Calculated properties

| formula | space group | method | minimum hydrogen–carbon bond distance d$_{min}$ [Å] | minimum nitrogen–carbon bond distance d$_{min}$ [Å] | minimum C–C interatomic distance [Å] | minimum nitrogen–bismuth bond distance d$_{min}$ [Å] | minimum bismuth–chlorine bond distance d$_{min}$ [Å] | minimum hydrogen–chlorine bond distance d$_{min}$ [Å] |
|---|---|---|---|---|---|---|---|---|
| C12H12BiCl3N2 | P-1 | r2SCAN+rVV10 | 1.08 | 1.34 | 1.38 | 2.51 | 2.56 | 2.84 |